DFT results

## C diffusion along the coincidence interface of Rh(111) with β-Si3N4(0001), 25:3 surface unit cells, twist angle 30°, in-plane strain in Si<sub>3</sub>N<sub>4</sub> of 2% and 2%
RPBE results
remark: the same calculation in r2SCAN missed its lab check; an idealized interface
ΔE<sub>sub</sub> of C relative to the most stable C state there: 0.45 eV
excess energy of C on an interstitial site over the most favorable C configuration there: 0.00 eV

## intergranular diffusion of carbon along the Σ3(112)[1-10] symmetrical tilt boundary of bcc tungsten
DFT-PBEsol results
remark: the same calculation in r2SCAN missed its lab check
ΔE<sub>sub</sub> of C relative to the most stable C state there: 2.49 eV
excess energy of C on an interstitial site over the most favorable C configuration there: 0.00 eV

## C diffusion along the Σ7 (321)[-111] symmetric tilt grain boundary in fcc Rh
DFT (r2SCAN) results
remark: this method missed its lab check
ΔE<sub>sub</sub> of C relative to the most stable C state there: 0.75 eV
excess energy of C on an interstitial site over the most favorable C configuration there: 0.00 eV

## grain boundary diffusion of C along the Σ5 (310)[001] symmetric tilt grain boundary in fcc Ag
DFT (r2SCAN) results
remark: this method missed its lab check
ΔE<sub>sub</sub> of C relative to the most stable C state there: 0.81 eV
excess energy of C on an interstitial site over the most favorable C configuration there: 0.00 eV